DFT results

| Formula | System | Functional | Remark | Result |
|---|---|---|---|---|
| amorphous phase of In-Ga-Zn-O with 1:1:2 cation stoichiometry | O atom (bonded to 2 In and 2 Ga; 3.94 Å from the defect) at an O vacancy with one H 2.1 Å away (charge -1; as H on metal; the missing O was bonded to 1 Ga and 3 Zn; the metals nearest to the vacant site are Ga at 1.5 Å, Zn at 1.7 Å, Zn at 1.8 Å, Zn at 2.0 Å and Zn at 3.3 Å) | HSE06 on r2SCAN geometries | such values missed their lab check; a learned potential made the glass; it may ionize in a larger cell; metals trap two of the electrons, and in HSE06 such forms are almost never as stable as charge +1; the sign means little, as η is near 1 | C_Q (e²qQ/h) of ¹⁷O -3.02 MHz |
| amorphous oxide of In and Ga in the atomic ratio 1:5 | O atom (bonded to 3 Ga; 3.40 Å from the defect) at interstitial H (charge -1; as H on metal; nearest metals Ga at 1.7 Å, In at 1.8 Å, Ga at 2.3 Å, In at 2.8 Å and Ga at 3.6 Å) | LAK on r2SCAN geometries | such values missed their lab check; a learned potential made the glass; usually not the lowest form at this charge | C_Q (e²qQ/h) of ¹⁷O 5.62 MHz |
| amorphous oxide of In and Zn in the atomic ratio 1:5 | O atom (neighbours Zn at 1.96 Å (which has 4 O), Zn at 1.97 Å (4 O), Zn at 2.02 Å (4 O), In at 2.15 Å (3 O); 3.09 Å from the defect) at an O vacancy holding one H (charge -1; as H on metal; the missing O was bonded to 2 In and 2 Zn; nearest metals Zn at 1.8 Å, Zn at 2.0 Å, In at 2.3 Å, In at 2.7 Å and Zn at 3.4 Å) | HSE06 on r2SCAN geometries | such values missed their lab check; a learned potential made the glass; it may ionize in a larger cell; metals trap two of the electrons, and in HSE06 such forms are almost never as stable as charge +1 | C_Q (e²qQ/h) of ¹⁷O 0.85 MHz; asymmetry parameter of the nuclear quadrupole interaction 0.59 |
| amorphous oxide of In and Ga in the atomic ratio 1:2 | O atom (bonded to 3 Ga at 1.84 to 1.90 Å), defect-free, quenched sample 7 | r2SCAN with semicore states | such values missed their lab check; a learned potential made the glass | C_Q (e²qQ/h) of ¹⁷O 6.16 MHz |